DFT results

Task: estimate the MACE-MPA-0 (machine-learned potential) result for CaBiSbO4 [Cm, No. 8] (1 + 1 superlattice).
Answer: volume 17.7 Å³ per atom

Q: What does DFT-PBEsol give for Hf2Nb2C2SeS [P-6m2, No. 187] (1 + 1 superlattice)?
A: The density of states within about 0.4 eV of the Fermi level is 0.375 states/eV per atom.

Task: estimate the DFT (LDA) result for strontium oxide [P63/mmc, No. 194].
Answer: shear modulus (Hill average) 52.63 GPa, Young's modulus (Hill average) 134.4 GPa, elastic constant C11 165.8 GPa, elastic constant C12 76.67 GPa, elastic constant C13 42.80 GPa and elastic constant C33 250.7 GPa
As measured, SrO (Fm-3m) has a shear modulus of 60.7 GPa (240 K, Hill average of single-crystal elastic constants) and a Young's modulus of 142.3 GPa (300 K, Hill average of single-crystal elastic constants).

Q: What does r2SCAN+rVV10 give for a sheet of Ni2SnTe2 (two layers, turned 180°, Te over Sn)?
A: The density of states within about 0.2 eV of the Fermi level is 0.585 states/eV per atom.

Q: What does N12 give for Lu2MnNi2 [Immm, No. 71]?
A: The magnetic moment is 0.56 μB per atom.

Q: What does TM give for HfNbCr4 [F-43m, No. 216] (remark: doubtful: it includes the strain energy of another functional's geometry)?
A: The formation energy is -0.06 eV per atom.

Q: What does MACE-MPA-0 (machine-learned potential) give for K2InCuCl6 [Fm-3m, No. 225]?
A: The formation energy is -1.42 eV per atom.

Task: estimate the LDA (VWN) result for a sheet of Ta2CSeTe (two layers, parallel, Te over C).
Answer: density of states within about 0.2 eV of the Fermi level 0.195 states/eV per atom